DFT results

Si (Fd-3m), stretched along [211], otherwise unconstrained; r2SCAN; transverse strain (perpendicular to the load and to [01-1], at 1% tensile strain) -0.2 %; transverse strain (perpendicular to the load and to [01-1], at 2.5% tensile strain) -0.4 %; transverse strain (perpendicular to the load and to [01-1], at 5% tensile strain) -0.8 %; transverse strain (perpendicular to the load and to [01-1], at 7.5% tensile strain) -1.2 %; transverse strain (perpendicular to the load and to [01-1], at 10% tensile strain) -1.6 %; transverse strain (perpendicular to the load and to [01-1], at 12.5% tensile strain) -2.0 %